DFT results

HSE06@PBE predicts that ZnWO4 (#13) has a calculated band gap of 4.73 eV.